Calculated properties

With r²SCAN, for one domain at 0 K, we obtain for VLi3O4 [P63mc] a magnitude of the longitudinal piezoelectric coefficient d33 along c of 10.1 pC/N. Calculations on PbGe2S3 [Cmc21] with HSE06 yield a theoretical min. direct gap of 1.64 eV.